Simulation summary

## trigonal CuCoRhIr (P3m1)
GGA-PBEsol results
lattice constant a: 2.642 Å
length of lattice vector c: 8.372 Å
D_calc: 13.70 g/cm3
mean nearest-neighbor separation: 2.561 Å
closest atom–atom distance: 2.534 Å

## monoclinic Ga2Ba3Si4 (C2/m)
r²SCAN results
lattice constant a: 12.60 Å
lattice parameter b: 4.199 Å
length of lattice vector c: 8.877 Å
D_calc: 4.696 g/cm3
mean nearest-neighbor separation: 2.757 Å
interaxial angle β in the conventional cell: 90.48 degrees

## rhombohedral Cu4Sc2YMg (R-3m)
GGA-PBEsol results
lattice constant a: 4.542 Å
length of lattice vector c: 23.01 Å

## monoclinic Cr2Y2CSi2 (C2/m), Sb-on-Si substitution (SbSi), sublattice concentration 1/8
r²SCAN results
lattice constant a: 10.62 Å
lattice parameter b: 3.749 Å
length of lattice vector c: 7.022 Å
average nearest-neighbor distance at the 4-coordinate dopant site: 2.617 Å
atomic volume change ΔΩ/Ω_0: 2.300 %

## orthorhombic Cu2GeSe3 (Imm2), Li substituting for Ge, 1 in 5
r²SCAN results
lattice constant a: 3.908 Å
lattice parameter b: 11.74 Å
length of lattice vector c: 5.596 Å
average nearest-neighbor distance at the 4-coordinate dopant site: 2.480 Å
atomic volume change ΔΩ/Ω_0: -0.789 %

## hexagonal Al3ZnTi2 (P63/mmc)
r²SCAN results
lattice constant a: 5.144 Å
length of lattice vector c: 8.094 Å
D_calc: 4.335 g/cm3
mean nearest-neighbor separation: 2.642 Å
closest atom–atom distance: 2.502 Å

## orthorhombic Zr2SSe3 (Pmn21)
HSE06+D3 results
lattice constant a: 3.746 Å
lattice parameter b: 6.486 Å
length of lattice vector c: 12.70 Å
D_calc: 4.859 g/cm3
mean nearest-neighbor separation: 2.618 Å
mean spacing of neighbouring layers: 6.351 Å

## ZrIrCoZn (F-43m), Mn substituting for Ir, 1 in 8
r²SCAN results
remark: doubtful: the cells may be in different spin or electronic states, so their differences needn't come from the stated change
lattice constant a: 6.204 Å
average nearest-neighbor distance at the 8-coordinate dopant site: 2.701 Å
atomic volume change ΔΩ/Ω_0: 1.524 %

## trigonal Ni2Co7Fe (P3m1), Zn-on-Co substitution (ZnCo) (site 3 of 7), doped with 14.3% zinc
GGA-PBEsol results
lattice constant a: 2.477 Å
length of lattice vector c: 20.14 Å
average nearest-neighbor distance at the 12-coordinate dopant site: 2.522 Å
atomic volume change ΔΩ/Ω_0: 2.614 %

## orthorhombic Ga4AgAu3Ba2 (C222), Cs-on-Ba substitution (CsBa), sublattice concentration 1/6
GGA-PBEsol results
lattice constant a: 6.528 Å
lattice parameter b: 6.563 Å
length of lattice vector c: 10.45 Å
average nearest-neighbor distance at the 18-coordinate dopant site: 3.585 Å
atomic volume change ΔΩ/Ω_0: 1.120 %

## tetragonal Al3V2 (P4/m), Ge-on-Al substitution (Ge_Al) (next to 6 Al and 6 V), sublattice concentration 1/18
r²SCAN results
lattice constant a: 6.041 Å
length of lattice vector c: 3.898 Å
average nearest-neighbor distance at the 12-coordinate dopant site: 2.723 Å
atomic volume change ΔΩ/Ω_0: -0.182 %

## tetragonal Zr5Te4 (I4/m), Co-on-Zr substitution (CoZr) (12-fold site), sublattice concentration 1/15
r²SCAN results
lattice constant a: 10.78 Å
length of lattice vector c: 3.874 Å
average nearest-neighbor distance at the 12-coordinate dopant site: 3.091 Å
atomic volume change ΔΩ/Ω_0: -1.625 %